crystal	symmetry	system	functional	result
monoclinic Ni$_{3}$Al$_{2}$AgCu$_{9}$	Cm	-	EAM (force field)	V/N 13 Å3/atom
rhombohedral cesium hexafluoroaurate(V)	R-3m	(11-20) surface plane, 4.0 Å slab	DFT-PBEsol	ionisation energy 8.5 eV